Crystal  Symmetry  Case  Method  Remark  Result
Ta(NMe2)5 adsorbed on bare W(110)  -  adsorbed without dissociation, 0.88/nm²  r2SCAN+rVV10  this method missed its lab check; partly dissociated, with a bond stretched by over 18%; at best metastable, as a reacted form is lower in r2SCAN+rVV10  E_slab+ads − E_slab − E_ads,free -2.65 eV
clean monoclinic ZrO2(-111) surface  -  Cl atom (in Cl3Hf; bonded to Hf) of the adsorbed product of the step HfCl4 → HfCl3* + Cl*, adsorption density 0.75 nm⁻²  r2SCAN ΔSCF on r2SCAN+rVV10 geometries  not checked against measurements; the product may have lower forms  ΔBE(Cl 2p3/2) vs. Cl bonded to Hf in HfCl4(g) -1.72 eV; Cl 2p3/2 CLS in the initial-state approximation, relative to Cl bonded to Hf in isolated HfCl4 molecules -0.71 eV; final-state effect on the Cl 2p3/2 core-electron binding energy shift from Cl bonded to Hf in gaseous HfCl4 -1.01 eV
TiN(001)/m-HfO2(010)/TiN(001) stack with 7.5 extra O atoms per nm²  -  Hf atom (bonded to 6 O at 1.96 to 2.23 Å; 3.0 Å into the monoclinic HfO2(010) from the electrode's outer plane) in a stack  PBEsol ΔSCF on r2SCAN geometries  atoms' shifts narrowly missed their lab check; one small model of the interface; the shift's zero is unsure by a few tenths of an eV; the frozen core made Hf's shifts 21% too large in test molecules  Hf 4f BE shift (reference: mean peak position in monoclinic HfO2(010), 3–5.5 Å from the metal) -0.19 eV; Hf 4f binding energy shift due to initial-state effects, relative to the line averaged over the region of monoclinic HfO2(010) lying 3 to 5.5 Å from the metal -0.17 eV; core-hole screening contribution to the Hf 4f binding-energy shift, referenced to the mean line in monoclinic HfO2(010) between 3 and 5.5 Å from the metal -0.02 eV
a-In–Ga–Zn–O with cation ratio In:Ga:Zn = 1:3:6  -  Zn atom (neighbours O at 2.00, 2.02, 2.03, 2.10 and 2.29 Å; H at 1.79 Å; nearest metal Ga at 2.87 Å; 1.79 Å from the defect) at interstitial H (charge 0; as H on metal; nearest metals Zn at 1.8 Å, Ga at 2.8 Å, Zn at 2.9 Å, Zn at 3.0 Å and Zn at 3.2 Å)  LAK on r2SCAN geometries  a learned potential made the glass; the structure isn't a minimum in HSE06; the isotropic part lacks core polarization; this form is never the stable one in HSE06  contact hyperfine coupling to the Zn-67 nucleus -26.1 MHz; zinc-67 principal hyperfine parameter A of smallest magnitude -2.4 MHz; principal ⁶⁷Zn HFCC (middle in magnitude) -33.9 MHz; largest-magnitude principal value of the ⁶⁷Zn hyperfine tensor -42.0 MHz
protolytic elimination of HCl from WOCl4 + CH3OH to form WO(CH3O)Cl3 in the gas phase  -  -  r2SCAN-D4//ωB97X-D3(BJ)  the same calculation in ωB97M-V missed its lab check on transition metals' reaction enthalpies  molar reaction enthalpy ΔrH at T = 298 K -35.9 kJ/mol
gas-phase silyl group transfer between SiH2Cl2 and Si2Cl6 producing SiH2ClSiCl3 and SiCl4  -  -  transition-state theory with Eckart tunneling on ωB97M-V//ωB97X-D3(BJ)  not checked against measurements  log10 of the per-collision reaction probability at 100 °C in the high-pressure limit -42.2; log10 of the per-collision reaction probability at 200 °C in the high-pressure limit -34.5; log10 of the per-collision reaction probability at 300 °C in the high-pressure limit -29.5; log10 of the per-collision reaction probability at 400 °C in the high-pressure limit -25.9
reaction of F⁻(aq) with the silicon nitride model cage Si4(NH)6 that breaks the Si–N bond of Si(OH)-NH at one corner (remaining corners terminated with H)  -  3 added explicit waters, c(etchant) = 1 mol/L, along the associative path  ωB97M-V/C-PCM//B3LYP-D4  this method missed its lab check  free energy of the product complex with respect to the isolated reactants at 25 °C -57.1 kJ/mol
gaseous As(CF3)2  -  name: bis(trifluoromethyl)arsenic  ωB97X-D3(BJ)  -  central atom–ligand distance d(As–C) 2.009 angstrom; bond angle ∠(C–As–C) 95 deg
interstitial In in a-C:H (36 at.% H)  -  charge state +1, ground-state site in each structural model, averaged over models  r²SCAN  this method missed its lab check; the glass is a bond-switching model  distance from In to its nearest neighbor 2.61 angstrom
single Cl atom on a pristine freestanding h-BN monolayer  -  -  rev-vdW-DF2 on r2SCAN+rVV10 geometries  r2SCAN+rVV10 missed the one such barrier measured; bonds of the sheet break open; the atom probably desorbs more easily than it passes; partly strain, at r2SCAN+rVV10's lattice constant  Ea for sheet penetration from the landing site 8.99 eV
zinc-blende GaAs  -  vacancy on the Ga sublattice complexed with a vacancy on the As sublattice, charge +1, spin 1/2, about Cs symmetry, nucleus: As with 4 Ga at 2.45 to 2.47 Å, 4.06 Å from the atom with the most spin  HSE  sensitive to the k-mesh  atomic spin population (Voronoi partitioning) 0.041 electrons; s-orbital spin population in the atom's PAW sphere 0.001 electrons; p contribution to the site's PAW-sphere spin magnetisation 0.024 electrons
La on Zr's site in a stack of monoclinic ZrO2(010) between TiN(001) electrodes with 5.5 more O per nm²  -  2.8 Å from the electrode's outer plane at interface 1, at a site bonded to 7 O, 9.2×10¹³ per cm²  HSE  one site in one model; includes a wider rearrangement of the stack; a hybrid's energy for a metal is a doubtful reference; not checked against measurements  formation energy for an electron chemical potential equal to the electrode Fermi level, using double-hcp La and hcp Zr as elemental references 0.50 eV
gaseous SnI2  -  name: tin diiodide  ωB97M-V//ωB97X-D3(BJ)  not checked against measurements; probably a little low, as the bonds to iodine come out too short  vertical electron affinity 1.67 eV; VDE (anion) 1.96 eV
F⁺ fragment ion production via e⁻ + InFI2 → InI2 + F⁺ + 2e⁻ in the gas phase  -  -  ωB97M-V//ωB97X-D3(BJ)  not checked against measurements  minimum energy thermochemically required for the reaction at 0 K 21.90 eV
AlNi  Pm-3m  Mg substituting for Ni at the (110) antiphase boundary, shift vector 1/2[1-11], laterally offset from the ideal fault structure  PBEsol on r2SCAN geometries  not checked against measurements  E_seg at the site nearest the fault plane, negative for binding -0.429 eV
scandium–zirconium neutral-atom pair in isolation  -  head-on impact, CM-frame energies, lowest electronic state obtained  scalar-relativistic ωB97M-V  not checked against measurements  classical turning point at 1 eV 1.848 angstrom; classical turning point at 3 eV 1.729 angstrom; classical turning point at 10 eV 1.541 angstrom; classical turning point at 30 eV 1.320 angstrom; classical turning point at 100 eV 1.049 angstrom; classical turning point at 300 eV 0.811 angstrom
reaction Ta(N(CH3)2)3N* → Ta(N(CH3)2)3* + N* on N-terminated ε-TaN(10-11)  -  -  RPBE//rev-vdW-DF2  a lower path, on which other bonds change too, may exist  ETS − EIS, with the adsorbed reactant as initial state 1.95 eV
a-In–Ga–Zn–O with cation ratio In:Ga:Zn = 5:1:6  -  In atom (bonded to 4 O; 1.78 Å from the defect) at an O vacancy (charge +2; the missing O was bonded to 4 In; nearest metals In at 1.8 Å, In at 2.2 Å, In at 2.2 Å, In at 2.8 Å and In at 3.6 Å)  HSE06 on r2SCAN geometries  such values missed their lab check, which had only other elements; a learned potential made the glass; includes a lasting rearrangement of the glass  ¹¹⁵In NMR quadrupolar coupling parameter C_Q -303 MHz
amorphous InGaZnO4 of low density (5.24 g/cm³)  -  O atom (bonded to 1 In, 1 Ga and 1 Zn; 3.62 Å from the defect) at an O vacancy holding two H (charge 0; as two H on metals; the missing O was bonded to 2 In and 2 Zn; nearest metals Zn at 2.1 Å, In at 2.2 Å, Zn at 2.6 Å, In at 3.2 Å and Ga at 3.4 Å)  r²SCAN  not checked against measurements; a learned potential made the glass; includes a lasting rearrangement of the glass; with the core hole its sign may differ  initial-state O 1s core-level binding energy shift relative to the O average in the defect-free film -0.01 eV; O 1s binding energy shift in the initial-state approximation, relative to the same atom without the defect -0.04 eV
gaseous AlMe(NEt2)⁻  -  anion of: (diethylamido)(methyl)aluminium  ωB97M-V//ωB97X-D3(BJ)  -  lowest-energy spin multiplicity 1
O-adsorbed RuAl(110) (θ = 1.0 O/nm², initially adsorbate-free surface)  -  1.00 nm² surface cell  r2SCAN+rVV10  r2SCAN+rVV10's magnetism here may be an artefact  avg. Bader partial charge prior to modification, surface Al binding 1 added O 1.72 e; mean net atomic charge (Bader) after modification, surface Al with 1 added O neighbors 2.12 e; mean d(Al–Ru) of intact back bonds, pre-modification, surface Al receiving 1 added O 2.574 angstrom; final mean length of surviving Al–Ru back bonds at surface Al coordinated by 1 added O 2.612 angstrom
bare Mo(110) surface  -  C atom (in C10H9ClHf; bonded to H, 2 C and Hf, and to Mo of the surface; one of 2 alike) of reacted HfCp2Cl2 (split into C10H9ClHf (on Mo), H (on Mo) and Cl (on Mo)), adsorption density 0.89 nm⁻²  r2SCAN+rVV10  other products may be lower  carbon–hydrogen bond length 1.10 angstrom; smallest bond length d(C–C) 1.42 angstrom; d_max(C–C) 1.45 angstrom; carbon–hafnium bond length 2.53 angstrom; distance from adsorbate C to the bonded surface Mo atom 2.66 angstrom; Δz above the uppermost heavy atom of the adsorbate-free surface 2.6 angstrom
amorphous indium gallium oxide with an atomic In:Ga ratio of 1:1  -  O atom (bonded to 2 In and 1 Ga at 1.94 to 2.03 Å), quenched sample no. 3, free of defects  r2SCAN with semicore states  such values missed their lab check; a learned potential made the glass  electric quadrupole coupling constant C_Q of the O-17 nucleus 5.63 MHz
monoclinic HfO2  P21/c  Ta atom occupying a Hf lattice site, N↑ − N↓ equivalent to 1 μB at q = 0 and 2 μB at q = -1  r2SCAN + one-dimensional multiphonon theory with HSE06 coupling  such values missed their lab check badly, and real capture can be far faster  direct multiphonon electron capture cross-section at 300 K, charge state 0 6.4e-16 cm²
Ru(0001) bearing 1.0 terrace Cl per nm²  -  etch step *RuO2Cl + *Cl → RuO2Cl2(g) (the Ru is an adatom, and takes Cl from the terrace), 1.01 nm² surface cell  RPBE//r2SCAN+rVV10  not checked against measurements; a structure isn't fully relaxed  energy to desorb the gaseous product from its lowest-energy adsorbed form found 3.39 eV
gaseous Ta(CF3)F4⁻  -  doublet, anion of: tetrafluoro(trifluoromethyl)tantalum  ωB97X-D3(BJ)  -  Ta–C interatomic distance 2.251 angstrom; central atom–ligand distance d(Ta–F) 1.935 angstrom; smallest C–Ta–F bond angle 84 deg; largest carbon–tantalum–fluorine bond angle 119 deg; minimum F-Ta-F angle 85 deg; ∠(F–Ta–F)_max 160 deg
clean (100)-oriented TiN surface  -  reaction RuCp2 → C10H9Ru* + H* (by C-H scission, with the H going to the surface's N; RuCp2 = bis(cyclopentadienyl)ruthenium) at a full inhibitor layer of aniline (bound by aniline → C6H6N* + ½ H2; 4.5 per nm²), 1.78 nm² supercell  optB88-vdW//r2SCAN+rVV10  not checked against measurements; from a constrained structure, not a true saddle; its electronic state is in doubt  reaction barrier from the adsorbed state 4.90 eV
extra Cd atom in fluorosilicate glass (SiOF) with 7% F  -  mean over the most stable site of each cell  r²SCAN  not checked against measurements; the glass is a bond-switching model  (+1/+2) charge transition level above the VBM 1.87 eV; (0/+1) charge transition level above the VBM 2.62 eV
nickel–technetium neutral-atom pair in isolation  -  head-on impact, CM-frame energies, lowest electronic state obtained  scalar-relativistic r2SCAN  not checked against measurements  classical turning point at 1000 eV 0.603 angstrom; classical turning point at 3000 eV 0.4267 angstrom
Si(001)-(2×1) with no spectator adsorbates around the reaction site  -  reaction AsH2* → AsH* + H* (decomposition of an adsorbed fragment; the group's H moves to a surface Si atom that is bonded to its site, and its As atom bonds to a surface Si atom that is bonded to its site) at neighbouring atoms of two dimers in one row (Si-AsH2 and Si-H), 2.36 nm² surface cell  r2SCAN+rVV10  a state with two lone dangling bonds may have a lower, spin-polarized form; the reference surface isn't in its lowest form  length of the newly formed H-Si bond in the product 1.50 angstrom; length of the newly formed As-Si bond in the product 2.39 angstrom
β-Si3N4  -  interstitial Pt atom, N↑ − N↓ equivalent to 0 μB at q = 0 and 1 μB at q = -1  r²SCAN  one charge is never the lowest (negative U); such values missed their lab check  ΔE_rel at q = 0, initial geometry q = -1 1.01 eV; S (q = 0, from the q = -1 geometry) 18; accepting-mode phonon energy ħΩ for charge state 0, along the 0/-1 configuration coordinate 48 meV; ΔE_rel at q = -1, initial geometry q = 0 1.06 eV; S (q = -1, from the q = 0 geometry) 19; accepting-mode phonon energy ħΩ for charge state -1, along the 0/-1 configuration coordinate 49 meV
gas-phase reaction Bi(OMe)3 + NH3 → Bi(NH2)(OMe)2 + MeOH  -  -  CCSD(T)//PBE0-D3(BJ)  not checked against measurements; the barrier from the reactants' complex may be much higher  one-step activation enthalpy at 298 K relative to the separated reactants 38.8 kJ/mol